Calculated properties

At the HSE06 on r2SCAN+rVV10 geometries level, a substrate-free Hf0.5Zr0.5O2 film with a thickness of 6 cation layers, cut parallel to the (001) plane of the polar Pca21 crystal (polar axis c, Hf and Zr in alternate planes, at -3% biaxial strain, bare, faces named by its polarization as cut) (remark: not checked against measurements; the film left that phase as it relaxed, and what it became depends on the search) shows a slab excess energy over the equally strained bulk, divided by the combined area of both faces of 1.300 J/m2, an E_rel (ref. bulk m-phase, P21/c, at zero strain) of 497.7 meV per cation and a difference in vacuum energy level, positively poled face minus negatively poled face of 0.00 eV. At the r2SCAN level, an O atom (bonded to 3 Zn; 3.06 Å from the defect) at interstitial H (charge -1; as H on metal; nearest metals Zn at 1.7 Å, In at 1.9 Å, Zn at 2.8 Å, Zn at 2.9 Å and Zn at 3.2 Å) in a-In–Ga–Zn–O with cation ratio In:Ga:Zn = 1:3:6 (remark: such values missed their lab check; a learned potential made the glass; usually not the lowest form at this charge) shows a ¹⁷O QCC (C_Q) of 4.65 MHz and a quadrupolar asymmetry of 0.42. At the PBEsol level, Au migration by the vacancy mechanism in Au (Fm-3m) (path: a nearest-neighbour hop) (remark: this method missed its lab check) shows a pressure derivative of the migration barrier, dE_m/dP of 2.7 Å^3, a rate of change of the diffusion barrier with equibiaxial tensile strain in the (111) plane, lowest value over orientations of -27 meV/%, a dE_m/dε for in-plane biaxial strain, (111) plane (ε > 0 in tension, max. over orientations) of -11 meV/%, a smallest signed change in migration barrier per unit tensile strain over all orientations, uniaxial stress along [100] of -53 meV/% and a maximum strain derivative of the migration barrier over orientations, uniaxial stress along [100] (tensile strain positive) of 23 meV/%. According to harmonic transition-state theory on RPBE//rev-vdW-DF2, the reaction cyclo[C(CC)CCHCHCH]* → CCHCHCHCCC* on Al/Ni-terminated NiAl(110) has a log10 of the forward rate constant in s⁻¹ at 200 °C of -0.8, a log10 of the forward rate constant in s⁻¹ at 300 °C of 1.7, a log10 of the forward rate constant in s⁻¹ at 400 °C of 3.5 and a lg(k_rev/s⁻¹) at 300 °C of 7.0. According to r2SCAN, a Zn atom (bonded to 4 O; 3.99 Å from the defect) at interstitial H (charge +1; as a hydroxyl; nearest metals Ga at 2.4 Å, In at 2.7 Å, Ga at 2.8 Å, In at 2.8 Å and In at 2.8 Å) in a-In–Ga–Zn–O with cation ratio In:Ga:Zn = 4:2:3 (remark: such values missed their lab check; a learned potential made the glass) has a ⁶⁷Zn NMR quadrupolar coupling parameter C_Q of -29.5 MHz and a quadrupolar asymmetry of 0.84. According to transition-state theory on HSE06-D3(BJ)//r2SCAN+rVV10, the reaction C4H12NOSi* + H2O → C4H13NOSi + OH* at a full inhibitor layer of bis(dimethylamino)dimethylsilane (bound by SiMe2(NMe2)2 + H* → SiC4H12N* + C2H7N; 3.1 per nm²) on a-Ta2O5 (4.7 OH/nm²) (1.27 nm² slab cell, gas phase at 10 Pa) (remark: r2SCAN+rVV10 missed its lab check on layers' densities and losses; a lower path may exist; one patch of a glass that a learned potential made; the products lie above the transition state; the slab has a lower form) has an activation energy for reaction out of the adsorbed state from the Arrhenius equation at 250 °C of 0.72 eV, a log10 of the rate constant from the adsorbed state in s⁻¹ at 250 °C of 5.8 and a log10 of the reactive sticking coefficient at 250 °C of -9.5. At the harmonic transition-state theory on r2SCAN+rVV10//rev-vdW-DF2 level, the reaction CH3N(CH2)CH3* → CH3N(CH)CH3* + H* on Al/Rh-terminated RhAl(110) (remark: the same calculation in rev-vdW-DF2 missed its lab check on barriers) shows a log10 of the forward rate constant in s⁻¹ at 200 °C of 7.0, a log10 of the forward rate constant in s⁻¹ at 300 °C of 8.1, a log10 of the forward rate constant in s⁻¹ at 400 °C of 8.8 and a log10 of the site-normalized backward rate constant in s⁻¹ at unit coverages, 300 °C of 6.3. According to scalar-relativistic r2SCAN, an isolated pair of neutral S and Cd atoms (lowest electronic state found) has a HOMO eigenvalue at an interatomic distance of 0.25 Å of -8.11 eV, a HOMO eigenvalue at an interatomic distance of 0.3 Å of -6.37 eV, a HOMO eigenvalue at an interatomic distance of 0.35 Å of -6.14 eV, a HOMO eigenvalue at an interatomic distance of 0.4 Å of -3.02 eV, a HOMO eigenvalue at an interatomic distance of 0.45 Å of -2.18 eV and a HOMO eigenvalue at an interatomic distance of 0.5 Å of -2.35 eV. According to harmonic transition-state theory on rev-vdW-DF2, surface decomposition of CHNH2* to CHNH* + H* on the Si termination of TaSi2(10-12) (remark: this method missed its lab check on barriers; the surface itself rearranges) has a log10 of the forward rate constant in s⁻¹ at 200 °C of 4.8, a log10 of the forward rate constant in s⁻¹ at 300 °C of 6.3, a log10 of the forward rate constant in s⁻¹ at 400 °C of 7.3 and a log10 of the site-normalized backward rate constant in s⁻¹ at unit coverages, 300 °C of 2.6. According to PBE0-D3(BJ)//ωB97X-D3(BJ), the gas-phase dissociation N2F4 → NF2 + NF2 (parent molecule: tetrafluorohydrazine) (remark: not checked against measurements) has a 0 K bond dissociation energy of 0.62 eV. According to PBEsol, tetragonal (P42/nmc) Hf0.5Zr0.5O2 with La on 3.12% of the cation sites, Ga on 3.12% of the cation sites and compensating vacancies on 1.56% of the O sites (stress-free, one quasi-random Hf15Zr15LaGaO63 cell) (remark: the same calculation in r2SCAN+rVV10 missed its lab check) has an E − E_Pca2_1 of 9.0 meV per formula unit. At the LAK on r2SCAN geometries level, a Zn atom (neighbours O at 1.94, 1.99, 2.02 and 2.07 Å; H at 1.67 Å; nearest metal Ga at 2.91 Å; 1.67 Å from the defect) at interstitial H (charge 0; as H on metal; nearest metals Zn at 1.7 Å, Zn at 1.7 Å, Ga at 3.0 Å, Zn at 3.3 Å and In at 3.4 Å) in InGaZnO4 (amorphous, low density, 5.53 g/cm³) (remark: a learned potential made the glass; the structure isn't a minimum in HSE06; this form is never the stable one in HSE06) shows an atomic s spin population ρs in the PAW sphere of -0.001 electrons, an α minus β p-electron population in the atom's PAW sphere of 0.009 electrons and a l = 2 spin population in the atom's PAW augmentation sphere of 0.081 electrons.